* CoFe3 (R-3m): PBE mean Fermi speed 2.533 10⁵ m/s, max. atomic spin moment ms 1.697 μB